Simulation summary

## amorphous Al2O3 with 7.2 OH per nm², surface Al atom (bonded to 5 O, and to N of the adsorbate; 1.9 Å below the adsorbate-free surface's top heavy atom) beside intact adsorbed HNMe2, coverage 0.90 per nm²
r2SCAN+rVV10 results
remark: one small patch, and a learned potential made the glass; the surface is metastable, as it has a lower form
shortest Al–O bond length: 1.83 angstrom
maximum Al–O bond length: 2.15 angstrom
Al(surface)-N(adsorbate) bond distance: 2.06 angstrom